{"formula": "GeSi3O8", "sg": "Immm", "case": "-1.5% biaxial strain in the (010) plane", "xc": "DFT-r2SCAN", "remark": "without LO-TO splitting", "highest zone-center phonon [cm-1]": 978}
{"formula": "Sc3AlN4", "sg": "C2/m", "xc": "MACE-MPA-0 (machine-learned potential)", "remark": "without LO-TO splitting", "highest zone-center phonon [cm-1]": 642}